First-principles data

Calculations on orthorhombic AuCaGa4 in Cmcm with DFT (r2SCAN) yield an intraband plasma frequency of 4.83 eV, a Fermi-surface rms average of vF of 8.55 ×10⁵ m/s, a product of electrical resistivity ρ and carrier mean free path λ of 19.2 ×10⁻¹⁶ Ω m², a minimum plasma frequency of 4.25 eV, a maximum plasma frequency of 5.60 eV and a best-axis ρλ of 15.4 ×10⁻¹⁶ Ω m². Calculations on trigonal AgSb4Se7 in P-3m1 with r²SCAN+rVV10 yield an intraband plasma frequency of 1.80 eV, a Fermi-surface rms average of vF of 3.31 ×10⁵ m/s, a product of electrical resistivity ρ and carrier mean free path λ of 54.4 ×10⁻¹⁶ Ω m², a minimum plasma frequency of 0.76 eV, a maximum plasma frequency of 2.14 eV and a best-axis ρλ of 39.3 ×10⁻¹⁶ Ω m². With DFT (r2SCAN), we obtain for tetragonal Au3InMg2 in P4/mmm an intraband plasma frequency of 7.27 eV, a Fermi-surface rms average of vF of 11.9 ×10⁵ m/s, a product of electrical resistivity ρ and carrier mean free path λ of 11.8 ×10⁻¹⁶ Ω m², a minimum plasma frequency of 6.85 eV, a maximum plasma frequency of 7.47 eV and a best-axis ρλ of 11.2 ×10⁻¹⁶ Ω m². With DFT (r2SCAN), we obtain for rhombohedral MgNi4Sc3 in R-3m an intraband plasma frequency of 5.47 eV, a Fermi-surface rms average of vF of 5.24 ×10⁵ m/s, a product of electrical resistivity ρ and carrier mean free path λ of 8.91 ×10⁻¹⁶ Ω m², a minimum plasma frequency of 5.42 eV, a maximum plasma frequency of 5.50 eV and a best-axis ρλ of 8.82 ×10⁻¹⁶ Ω m². With DFT (r2SCAN), we obtain for rhombohedral AlCa3Cu2Ni6 in R-3m an intraband plasma frequency of 2.91 eV, a Fermi-surface rms average of vF of 2.97 ×10⁵ m/s, a product of electrical resistivity ρ and carrier mean free path λ of 18.0 ×10⁻¹⁶ Ω m², a minimum plasma frequency of 2.67 eV, a maximum plasma frequency of 3.34 eV and a best-axis ρλ of 14.6 ×10⁻¹⁶ Ω m². Calculations on tetragonal F8KNa2Th in I-4m2 with DFT (r2SCAN) yield an intraband plasma frequency of 1.02 eV, a Fermi-surface rms average of vF of 1.01 ×10⁵ m/s, a product of electrical resistivity ρ and carrier mean free path λ of 52.2 ×10⁻¹⁶ Ω m², a minimum plasma frequency of 0.18 eV, a maximum plasma frequency of 1.24 eV and a best-axis ρλ of 35.6 ×10⁻¹⁶ Ω m². Calculations on tetragonal CoLa2Pt3Si4 in P-4m2 with DFT (r2SCAN) yield an intraband plasma frequency of 2.92 eV, a Fermi-surface rms average of vF of 3.70 ×10⁵ m/s, a product of electrical resistivity ρ and carrier mean free path λ of 23.7 ×10⁻¹⁶ Ω m², a minimum plasma frequency of 1.92 eV, a maximum plasma frequency of 3.31 eV and a best-axis ρλ of 19.1 ×10⁻¹⁶ Ω m². With DFT (r2SCAN), we obtain for tetragonal La3Pd12Y in P4/mmm an intraband plasma frequency of 4.22 eV, a Fermi-surface rms average of vF of 7.18 ×10⁵ m/s, a product of electrical resistivity ρ and carrier mean free path λ of 20.3 ×10⁻¹⁶ Ω m², a minimum plasma frequency of 4.19 eV, a maximum plasma frequency of 4.28 eV and a best-axis ρλ of 19.6 ×10⁻¹⁶ Ω m². Calculations on PdAu6Zn2 in C2/m with DFT (r2SCAN) yield an intraband plasma frequency of 6.69 eV, a Fermi-surface rms average of vF of 10.3 ×10⁵ m/s, a product of electrical resistivity ρ and carrier mean free path λ of 12.2 ×10⁻¹⁶ Ω m², a minimum plasma frequency of 6.14 eV, a maximum plasma frequency of 7.32 eV and a best-axis ρλ of 10.6 ×10⁻¹⁶ Ω m². Calculations on tetragonal Mg6RhZn in I4/mmm with DFT (r2SCAN) yield an intraband plasma frequency of 5.98 eV, a Fermi-surface rms average of vF of 9.31 ×10⁵ m/s, a product of electrical resistivity ρ and carrier mean free path λ of 13.4 ×10⁻¹⁶ Ω m², a minimum plasma frequency of 4.59 eV, a maximum plasma frequency of 6.57 eV and a best-axis ρλ of 11.4 ×10⁻¹⁶ Ω m². Calculations on LaFe2SiB in I4mm with DFT (r2SCAN) yield an intraband plasma frequency of 2.02 eV, a Fermi-surface rms average of vF of 2.14 ×10⁵ m/s, a product of electrical resistivity ρ and carrier mean free path λ of 29.0 ×10⁻¹⁶ Ω m², a minimum plasma frequency of 1.68 eV, a maximum plasma frequency of 2.18 eV and a best-axis ρλ of 26.6 ×10⁻¹⁶ Ω m². With DFT (r2SCAN), we obtain for MgRh3 in Imm2 an intraband plasma frequency of 5.51 eV, a Fermi-surface rms average of vF of 5.29 ×10⁵ m/s, a product of electrical resistivity ρ and carrier mean free path λ of 9.16 ×10⁻¹⁶ Ω m², a minimum plasma frequency of 3.65 eV, a maximum plasma frequency of 7.09 eV and a best-axis ρλ of 5.87 ×10⁻¹⁶ Ω m². Calculations on CaLa2MgO in P4/mmm with r²SCAN+rVV10 yield an intraband plasma frequency of 3.30 eV, a Fermi-surface rms average of vF of 3.73 ×10⁵ m/s, a product of electrical resistivity ρ and carrier mean free path λ of 17.5 ×10⁻¹⁶ Ω m², a minimum plasma frequency of 2.79 eV, a maximum plasma frequency of 3.52 eV and a best-axis ρλ of 15.4 ×10⁻¹⁶ Ω m². With r²SCAN+rVV10, we obtain for monoclinic AuRhSb6 in C2/m an intraband plasma frequency of 3.05 eV, a Fermi-surface rms average of vF of 4.41 ×10⁵ m/s, a product of electrical resistivity ρ and carrier mean free path λ of 25.4 ×10⁻¹⁶ Ω m², a minimum plasma frequency of 2.79 eV, a maximum plasma frequency of 3.38 eV and a best-axis ρλ of 22.0 ×10⁻¹⁶ Ω m². With DFT (r2SCAN), we obtain for tetragonal MoV2Zn in P4/mmm an intraband plasma frequency of 2.93 eV, a Fermi-surface rms average of vF of 3.75 ×10⁵ m/s, a product of electrical resistivity ρ and carrier mean free path λ of 22.9 ×10⁻¹⁶ Ω m², a minimum plasma frequency of 2.60 eV, a maximum plasma frequency of 3.08 eV and a best-axis ρλ of 19.9 ×10⁻¹⁶ Ω m². Calculations on cubic Ag3Sn in Fm-3m with DFT (r2SCAN) yield an intraband plasma frequency of 6.71 eV, a Fermi-surface rms average of vF of 12.2 ×10⁵ m/s and a product of electrical resistivity ρ and carrier mean free path λ of 13.5 ×10⁻¹⁶ Ω m².